Relaxed structures from a DFT study of the aqueous cleavage of the Si-N bond of Si(NHSiH3)(NH2)2-NHSiH3 (a cluster model of silicon nitride) by H2PO4⁻; 3 further explicit waters

They can include metastable forms and fragments. Learned potentials proposed many of the starting structures.

The reactants' complex (20 H, 4 N, 7 O, 1 P and 3 Si atoms, charge -1, singlet), relaxed in B3LYP-D4 in a continuum of water:
35
pbc="F F F"
N -0.088 -2.114 -0.541
Si -1.021 -0.658 -0.641
N -0.145 0.358 -1.751
N -1.082 0.189 0.855
Si -2.355 0.102 2.028
N -2.655 -0.993 -1.084
Si -3.885 0.113 -1.592
O 2.151 2.909 0.419
P 2.676 1.499 0.448
O 2.388 0.741 -0.927
O 1.794 0.724 1.546
O 4.144 1.298 0.724
O -0.596 3.149 0.218
O 2.07 -1.873 1.315
O 4.686 -1.374 0.468
H 0.307 -2.454 -1.42
H -0.542 -2.903 -0.076
H -0.015 -0.027 -2.69
H -0.518 1.304 -1.853
H -0.161 0.437 1.237
H -3.59 0.755 1.527
H -2.714 -1.291 2.406
H -1.892 0.816 3.243
H -2.88 -1.984 -1.191
H -5.153 -0.092 -0.847
H -3.379 1.483 -1.337
H -4.197 -0.018 -3.041
H 1.412 0.637 -1.205
H 1.929 -0.278 1.537
H -0.909 2.239 0.379
H 0.387 3.075 0.289
H 2.958 -1.862 0.888
H 1.397 -1.986 0.594
H 4.918 -1.532 -0.459
H 4.559 -0.391 0.536

The products' complex (20 H, 4 N, 7 O, 1 P and 3 Si atoms, charge -1, singlet), relaxed in B3LYP-D4 in a continuum of water:
35
pbc="F F F"
N 0.903 0.187 1.429
Si -0.757 0.676 0.605
N -1.622 0.527 2.103
N -0.162 2.172 -0.003
Si -0.932 3.223 -1.138
N 2.851 -0.087 -0.787
Si 2.476 0.877 -2.184
O -0.608 -0.744 -0.381
P -2.047 -0.613 -1.147
O -2.31 0.764 -0.385
O -1.88 -0.46 -2.627
O -2.962 -1.719 -0.685
O 0.438 -2.758 2.193
O 1.197 -2.762 -0.54
O -2.33 -2.246 1.984
H 1.656 0.14 0.707
H 1.216 0.834 2.16
H -0.538 -2.661 2.105
H -1.13 0.701 2.978
H 0.749 2.491 0.323
H -2.255 3.717 -0.68
H -0.038 4.403 -1.292
H -1.114 2.62 -2.482
H 3.786 0.029 -0.393
H 2.562 2.309 -1.808
H 1.109 0.537 -2.63
H 3.402 0.665 -3.334
H -2.547 0.952 2.14
H 0.524 -2.04 -0.585
H 0.837 -0.752 1.853
H 0.748 -2.913 1.275
H -2.598 -2.217 1.035
H 0.85 -3.47 -1.102
H -2.123 -1.293 2.161
H 2.649 -1.088 -0.867

An intermediate (20 H, 4 N, 7 O, 1 P and 3 Si atoms, charge -1, singlet), relaxed in B3LYP-D4 in a continuum of water:
35
pbc="F F F"
N 0.828 1.117 -1.693
Si 0.639 0.071 -0.021
N 0.265 -0.878 1.661
N 2.283 0.397 0.412
Si 3.324 -0.193 1.661
N 0.207 -1.35 -0.918
Si 0.557 -1.905 -2.516
O -0.485 1.219 0.424
P -2.04 1.262 0.901
O -2.021 1.912 2.282
O -2.505 -0.198 0.937
O -2.761 2.099 -0.149
O 0.05 1.159 3.781
O -2.001 1.107 -2.554
O -3.126 -1.283 -1.424
H -0.094 1.131 -2.17
H 1.542 0.82 -2.364
H 0.381 -0.271 2.492
H 0.761 -1.759 1.82
H 2.785 1.003 -0.236
H 2.991 0.356 3.003
H 4.71 0.204 1.318
H 3.25 -1.673 1.778
H -2.284 1.572 -1.72
H 1.942 -1.53 -2.91
H 0.422 -3.382 -2.53
H -0.345 -1.342 -3.555
H -0.726 1.487 3.238
H -0.744 -1.09 1.637
H 1.04 2.094 -1.468
H 0.738 1.831 3.669
H -2.329 0.198 -2.387
H -0.256 -2.074 -0.372
H -4.09 -1.227 -1.497
H -2.911 -0.884 -0.531

An intermediate (20 H, 4 N, 7 O, 1 P and 3 Si atoms, charge -1, singlet), relaxed in B3LYP-D4 in a continuum of water:
35
pbc="F F F"
N -0.717 -0.621 -1.958
Si 0.336 -0.295 -0.34
N 0.469 -2.002 -0.092
N 1.572 0.594 -1.18
Si 3.207 0.115 -1.452
N 1.224 -0.017 1.445
Si 1.792 1.655 1.769
O -0.874 0.666 0.241
P -2.486 0.78 0.426
O -2.685 1.053 1.913
O -3.064 -0.56 -0.03
O -2.909 1.948 -0.462
O -1.05 -0.679 3.216
O -1.996 -2.628 1.338
O -1.467 2.122 -2.692
H -1.623 -1.034 -1.704
H -0.266 -1.23 -2.646
H 0.347 -2.638 -0.877
H -2.046 2.095 -1.874
H 1.214 1.257 -1.871
H 3.679 -0.626 -0.257
H 4.062 1.31 -1.668
H 3.381 -0.776 -2.634
H 2.007 -0.665 1.587
H 3.172 1.767 1.258
H 1.79 1.844 3.239
H 0.897 2.638 1.136
H -1.643 0.018 2.824
H 1.149 -2.386 0.56
H -0.936 0.276 -2.424
H -1.335 -1.481 2.726
H -2.5 -1.903 0.877
H 0.504 -0.289 2.146
H -2.079 2.26 -3.43
H -1.123 -2.568 0.888

An intermediate (20 H, 4 N, 7 O, 1 P and 3 Si atoms, charge -1, singlet), relaxed in B3LYP-D4 in a continuum of water:
35
pbc="F F F"
N -2.88 1.004 0.469
Si -0.968 0.351 0.093
N -1.381 0.377 -1.61
N -1.335 -1.06 1.037
Si -0.279 -2.367 1.421
N -0.37 1.803 0.877
Si 1.126 1.886 1.754
O 0.688 -0.244 -0.179
P 1.758 -0.364 -1.329
O 1.522 0.702 -2.375
O 1.507 -1.814 -1.984
O 3.141 -0.422 -0.736
O -1.096 -2.187 -2.573
O 0.639 3.179 -1.597
O 3.728 -1.259 1.746
H -3.588 0.372 0.081
H -3.077 1.082 1.471
H 1.019 2.331 -1.935
H -0.611 0.664 -2.218
H -2.252 -1.131 1.474
H 0.189 -3.143 0.248
H -1.068 -3.297 2.278
H 0.921 -1.976 2.206
H -1.066 2.454 1.24
H 2.308 2.028 0.873
H 1.048 3.102 2.608
H 1.357 0.721 2.645
H -1.463 -2.833 -1.949
H -2.225 0.863 -1.905
H -3.064 1.927 0.064
H -1.351 -1.289 -2.201
H 0.559 -1.993 -2.241
H 0.208 2.891 -0.766
H 2.877 -1.401 2.185
H 3.479 -0.955 0.832

An intermediate (20 H, 4 N, 7 O, 1 P and 3 Si atoms, charge -1, singlet), relaxed in B3LYP-D4 in a continuum of water:
35
pbc="F F F"
N 0.541 -2.39 0.075
Si 0.454 -0.738 -0.346
N 2.432 -0.75 -0.568
N -1.504 -0.773 0.038
Si -2.566 -1.42 -1.245
N 0.194 -0.206 -1.984
Si -0.138 1.402 -2.513
O 0.835 -0.273 2.993
P 0.898 1.01 2.166
O 2.289 1.639 2.152
O 0.595 0.595 0.628
O -0.205 2.006 2.521
O 3.345 2.079 -0.255
O -2.377 1.866 1.011
O -1.413 -1.686 2.847
H -1.635 -1.252 0.95
H 1.405 -2.923 0.087
H 2.781 0.214 -0.683
H 2.754 -1.296 -1.372
H -1.794 0.202 0.255
H -2.89 -0.327 -2.183
H -1.898 -2.545 -1.928
H -3.812 -1.904 -0.603
H 0.631 -0.795 -2.695
H -0.506 1.363 -3.951
H -1.263 1.967 -1.73
H 1.011 2.341 -2.366
H 2.698 2.595 -0.758
H 2.918 -1.125 0.253
H -0.244 -2.945 0.398
H 2.931 1.957 0.649
H -2.252 2.498 0.288
H -1.554 1.954 1.578
H -0.578 -1.138 2.938
H -2.084 -1.204 3.353

A reactant or product on its own (10 H, 3 N, 4 O, 1 P and 2 Si atoms, singlet), relaxed in B3LYP-D4 in a continuum of water:
20
pbc="F F F"
N 0.285 -1.782 1.905
Si -0.104 -0.85 0.555
N 0.365 -1.734 -0.877
N -1.691 -0.254 0.583
Si -2.251 1.34 0.174
O 0.784 0.584 0.415
P 1.96 1.123 -0.482
O 1.392 2.42 -1.201
O 3.17 1.5 0.27
O 2.171 0.025 -1.58
H 1.046 -2.458 1.89
H 0.094 -1.451 2.848
H -0.353 -1.8 -1.603
H 0.747 -2.671 -0.728
H -2.416 -0.917 0.862
H -1.894 2.35 1.203
H -3.727 1.276 0.055
H -1.666 1.786 -1.116
H 0.579 2.289 -1.722
H 1.507 -0.777 -1.452
